Calculated properties

A Zn atom (bonded to 4 O; 3.36 Å from the defect) at an O vacancy holding two H (charge 0; as two H on metals; the missing O was bonded to 1 In and 2 Ga; nearest metals Ga at 2.0 Å, Ga at 2.0 Å, In at 2.4 Å, Zn at 2.9 Å and Zn at 3.0 Å) in amorphous form of InGaZnO<sub>4</sub> was studied in r2SCAN (remark: such values missed their lab check; a learned potential made the glass), where its quadrupole coupling C_Q of ⁶⁷Zn equals 21.5 MHz and its field-gradient asymmetry η equals 0.74.